compound	symmetry	case	functional	remark	result
tetragonal Sc<sub>4</sub>GeSe<sub>3</sub>	I4/mmm, tetragonal	neutral missing Se atom (V<sub>Se</sub>) (site 2 of 2), 32-atom supercell	GGA-PBEsol	-	electronic DOS in a window of about ±0.4 eV centered on the Fermi energy 0.430 states/eV per atom
tetragonal TaRhCoZn	I-4m2, tetragonal	neutral Co-on-Rh antisite defect (Co<sub>Rh</sub>), 32-atom supercell	SOGGA	-	electronic DOS in a window of about ±0.4 eV centered on the Fermi energy 0.445 states/eV per atom
tetragonal Ba<sub>2</sub>Mg<sub>4</sub>InGa<sub>3</sub>	P-4m2, tetragonal	Tl atom occupying an In lattice site (Tl<sub>In</sub>), substitution level 1/4	GGA-PBEsol	-	electronic DOS in a window of about ±0.4 eV centered on the Fermi energy 0.646 states/eV per atom
rhombohedral IrRh<sub>4</sub>	R-3m, rhombohedral	Ag atom occupying a Rh lattice site (Ag<sub>Rh</sub>) (next to 3 Ir and 9 Rh), substitution level 1/28	r²SCAN+rVV10	-	electronic DOS in a window of about ±0.4 eV centered on the Fermi energy 1.245 states/eV per atom
monoclinic Zr<sub>10</sub>IrSb<sub>5</sub>	C2, monoclinic	neutral missing Sb atom (V<sub>Sb</sub>) (next to 2 Ir and 8 Zr), 32-atom supercell	r²SCAN+SOC	-	electronic DOS in a window of about ±0.4 eV centered on the Fermi energy 0.809 states/eV per atom
orthorhombic Ru<sub>4</sub>Co<sub>4</sub>Ni<sub>3</sub>Rh	Fmm2, orthorhombic	-	GGA-PBEsol	-	electronic DOS in a window of about ±0.4 eV centered on the Fermi energy 1.330 states/eV per atom; spin polarization near E<sub>F</sub> -21.31 %; largest local spin magnetic moment μ<sub>spin</sub> 1.586 Bohr magnetons; mixing enthalpy with respect to Pmm2 RuCoNi and Pmm2 RuCoRh 4.993 meV/atom
tetragonal Rb<sub>2</sub>NbBr<sub>4</sub>I<sub>2</sub>	I4/mmm, tetragonal	neutral missing I atom (V<sub>I</sub>), 36-atom supercell	rev-vdW-DF2	doubtful: a missing or small moment may come from starting with too little spin, or none	electronic DOS in a window of about ±0.4 eV centered on the Fermi energy 0.825 states/eV per atom
monoclinic Ta<sub>6</sub>MoC<sub>7</sub>	C2/m, monoclinic	vanadium atom occupying a Ta lattice site (site 1 of 3), substitution level 1/18	TM	-	electronic DOS in a window of about ±0.4 eV centered on the Fermi energy 0.341 states/eV per atom